| crystal | system | theory | remark | result |
|---|---|---|---|---|
| amorphous InGaZnO4 of low density (5.53 g/cm³) | O atom (bonded to 2 In and 1 Ga; to 2 In and 2 Ga without the defect; 2.57 Å from the defect) at an O vacancy holding one H (charge +1; as H on metal; the missing O was bonded to 1 In and 2 Ga; nearest metals Ga at 1.8 Å, Ga at 1.8 Å, In at 2.2 Å, Zn at 3.4 Å and In at 3.4 Å) | HSE06 on r2SCAN geometries | such values missed their lab check; a learned potential made the glass | NQCC C_Q for ¹⁷O 5.53 MHz |
| amorphous indium zinc oxide with an atomic In:Zn ratio of 1:1 | O atom (bonded to 1 In and 3 Zn at 1.98 to 2.09 Å), defect-free, quenched sample 4 | HSE06 on r2SCAN geometries | such values missed their lab check; a learned potential made the glass; the sign means little, as η is near 1 | NQCC C_Q for ¹⁷O -3.38 MHz |
| amorphous gallium zinc oxide with an atomic Ga:Zn ratio of 5:1 | O atom (bonded to 3 Ga; 3.94 Å from the defect) at an O vacancy (charge +2; the missing O was bonded to 4 Ga; nearest metals Ga at 1.9 Å, Ga at 2.1 Å, Ga at 2.2 Å, Ga at 2.4 Å and Ga at 3.6 Å) | LAK on r2SCAN geometries | such values missed their lab check; a learned potential made the glass | NQCC C_Q for ¹⁷O 5.03 MHz |
| a-InGaZnO (In:Ga:Zn = 4:2:3) | O atom (bonded to 3 In; to 3 In and 1 Zn without the defect; 2.70 Å from the defect) at an O vacancy (charge +2; the missing O was bonded to 2 In and 1 Zn; nearest metals Zn at 2.0 Å, In at 2.4 Å, In at 2.6 Å, In at 3.1 Å and Zn at 3.1 Å) | r2SCAN | such values missed their lab check; a learned potential made the glass | NQCC C_Q for ¹⁷O 3.76 MHz; EFG asymmetry parameter η 0.78 |
| amorphous In-Ga-Zn oxide (In:Ga:Zn = 3:1:1) | O atom (bonded to 3 In and 1 Ga at 1.87 to 2.22 Å), defect-free, quenched sample 3 | LAK on r2SCAN geometries | such values missed their lab check; a learned potential made the glass; the sign means little, as η is near 1 | NQCC C_Q for ¹⁷O 2.25 MHz |
| a-InGaZnO (In:Ga:Zn = 2:1:2) | O atom (bonded to 2 In, 1 Ga and 1 Zn; 2.96 Å from the defect) at interstitial H (charge -1; as a hydroxyl; nearest metals Ga at 2.3 Å, In at 2.4 Å, Zn at 2.7 Å, In at 2.7 Å and Zn at 2.8 Å) | HSE06 on r2SCAN geometries | such values missed their lab check; a learned potential made the glass; it may ionize in a larger cell; metals trap two of the electrons, and in HSE06 such forms are almost never as stable as charge +1 | NQCC C_Q for ¹⁷O -1.73 MHz |